Computed values

[r²SCAN+rVV10] HNMe2 adsorbed on TiN(111), with a full layer of O in the places of the next N, and H on one O in three, coverage 1.08 × 10¹⁴ cm⁻², molecular state (remark: an idealized termination; at best metastable, as a reacted form is lower in r2SCAN+rVV10): shortest bond from adsorbate N to surface H = 1.31 Å, shortest hydrogen bond (O-H···N, from the surface's H to the acceptor) = 1.31 Å, largest change in C-N bond length on adsorption = 0.017 Å